Computed values

cassiterite (tin dioxide), F incorporated on the O sublattice, charge +1, atom: Sn with 5 O at 2.01 to 2.06 Å and 1 F at 2.21 Å, 2.2 Å from the defect by PBEsol ΔSCF on r²SCAN geometries (remark: such values missed their lab check, which had only other elements) → core-level Sn 3d binding-energy shift (relative to the perfect crystal) 0.69 eV